DFT results

[RPBE//r2SCAN+rVV10] (101) surface of α-cristobalite SiO₂ with 4.9 Q³ silanols per nm², reaction O-Sn(NMe2)3* + N2H4 → O-Sn(NMe2)2(NHNH2)* + HNMe2 (co-reactant's ligand exchange; following O-H* + Sn(NMe2)4 → O-Sn(NMe2)3* + HNMe2; the grafted Sn is bonded to one O of the surface), 1.63 nm² supercell (remark: r2SCAN+rVV10 missed its lab check on barriers; a barrierless path may exist): activation barrier (largest rise from a minimum to a saddle) = 0.10 eV, transition-state energy (relative to the separated reactants) = 0.10 eV, reverse barrier (largest rise from a minimum to a saddle) = 0.07 eV, overall barrier (largest rise from any state to a later one, desorption included) = 0.10 eV